ordered Mg0.8Zn0.2O (I4/m) by MACE-MPA-0 (machine-learned potential) (remark: without LO-TO splitting) -> top optical phonon 492 cm-1
K2LiAlH6 (Fm-3m), at 4.5 GPa by r²SCAN -> static permittivity 7.3